First-principles data

Formula, Space group, System, Theory, N(E) within ~0.4 eV of EF [states/eV per atom]
Ba2ScPd4Sb3, P-4m2, "Bi_Sb center (5-fold site), x_Bi = 6.67%", HSE06 hybrid DFT, 0.420
Ge4Si9C, Cm, -, GFN1-xTB (tight binding), 0.088